GGA-PBEsol run on Ti4CdAlC2 [P-6m2], +1.6% biaxial strain in the (10-10) plane finished: volume = 14.4 Å^3/atom
PET-OMAD-S (machine-learned potential) run on rhombohedral ordered LiTa₀.₅Nb₀.₅O₃ [R3], +1.6% [11̄00] uniaxial strain finished: volume = 10.6 Å^3/atom